Calculated properties

PET-OMat-S (machine-learned potential) run on InGaAl2 (Pm) (remark: doubtful: the cell and its end members may not have kept one structure) finished: mixing energy relative to GaAl and InAl in the Pm structure = 22.1 meV/atom